First-principles data

LDA run on tetragonal CoAgCu (space group I4mm), (1 1 0) face, 7.4 Å film finished: surface energy per unit area = 1.74 J m⁻²
PBEsol run on monoclinic Mn2Fe2Co (space group C2/m), (1 0 0) face, 11.5 Å film finished: surface energy per unit area = 3.26 J m⁻²
PBE run on trigonal Ti2NbAl3 (space group P-3m1), (10-10) face, 7.8 Å film (remark: doubtful: it includes the strain energy of another functional's geometry) finished: surface energy per unit area = 1.85 J m⁻²
PBEsol run on tetragonal RuCoAl2 (space group P4/mmm), (1 1 0) face, 4.1 Å film finished: surface energy per unit area = 2.54 J m⁻²
MACE-MPA-0 (machine-learned potential) run on L10 FePd (space group P4/mmm), (1 1 0) face, 7.7 Å film finished: surface energy per unit area = 1.72 J m⁻²
PBE+D3(BJ) run on AuInSn (space group R-3m), (0001) surface, 15.3 Å film (remark: doubtful: it includes the strain energy of another functional's geometry) finished: surface energy per unit area = 0.71 J m⁻²
PBEsol run on tetragonal KCdSb (space group P4/nmm), (1 0 0) face, 4.8 Å film finished: surface energy per unit area = 0.36 J m⁻²
MACE-MPA-0 (machine-learned potential) run on orthorhombic SiO2 (space group Pna21), (0 1 0) face, 7.1 Å film finished: surface energy per unit area = 1.89 J m⁻²; vs measured: SiO2 (phase not stated): mean surface energy = 0.287 J/m² (surface free energy in vacuo)
rigid-ion Morse (force field) run on baddeleyite (ZrO2), (0 1 0) face, 7.9 Å film finished: surface energy per unit area = 3.82 J m⁻²; vs measured: ZrO2 (monoclinic, P21/c): mean surface energy = 1.9 J/m² (surface enthalpy, derived from experimental data)
PET-MAD-S 1.6 (machine-learned potential) run on trigonal In2AlAsSb2 (space group P3m1), (11-20) face, 4.4 Å film finished: surface energy per unit area = 0.40 J m⁻²
LDA run on orthorhombic Ag2PdSn (space group Pmmn), (1 0 0) face, 7.0 Å film (remark: doubtful: it includes the strain energy of another functional's geometry) finished: surface energy per unit area = 1.22 J m⁻²
PET-MAD-S 1.6 (machine-learned potential) run on orthorhombic VCoSi (space group Pnma), (1 0 0) face, 8.9 Å film finished: surface energy per unit area = 3.49 J m⁻²
PW91 run on Mo3Sn (space group P63/mmc), (0001) surface, 7.0 Å film (remark: doubtful: it includes the strain energy of another functional's geometry) finished: surface energy per unit area = 1.30 J m⁻²
LDA run on orthorhombic Co2C (space group Pnnm), (0 0 1) face, 7.1 Å film finished: surface energy per unit area = 3.45 J m⁻²
PBEsol run on hexagonal MoP, (11-20) face, 4.8 Å film finished: surface energy per unit area = 2.55 J m⁻²
revPBE run on hexagonal Ni2Ge (space group P63/mmc), (11-20) face, 6.0 Å film finished: surface energy per unit area = 1.37 J m⁻²
PBEsol run on orthorhombic GaAl4P5 (space group Imm2), (1 0 0) face, 5.8 Å film finished: surface energy per unit area = 1.04 J m⁻²
MACE-MPA-0 (machine-learned potential) run on rhombohedral Na2Li4InSb (space group R-3m), (10-10) face, 4.2 Å film finished: surface energy per unit area = 0.45 J m⁻²
r2SCAN run on rhombohedral Hf2CO (space group R-3m), (10-10) face, 5.6 Å film (remark: doubtful: it includes the strain energy of another functional's geometry) finished: surface energy per unit area = 2.61 J m⁻²
SevenNet-0 (machine-learned potential) run on orthorhombic IrCo3 (space group Cmc21), (1 1 0) face, 8.7 Å film finished: surface energy per unit area = 2.26 J m⁻²
MACE-MPA-0 (machine-learned potential) run on monoclinic Ru2GeSi (space group P21), (1 0 0) face, 4.8 Å film finished: surface energy per unit area = 1.64 J m⁻²
MS2 run on monoclinic In2GaAlAs4 (space group Cm), (0 1 0) face, 8.4 Å film (remark: doubtful: it includes the strain energy of another functional's geometry) finished: surface energy per unit area = 0.63 J m⁻²
rigid-ion Morse (force field) run on columbite-type SnO2, (0 0 1) face, 5.3 Å film finished: surface energy per unit area = 1.89 J m⁻²
MACE-MPA-0 (machine-learned potential) run on rhombohedral SrMgSeTe (space group R3m), (11-20) face, 4.3 Å film finished: surface energy per unit area = 0.36 J m⁻²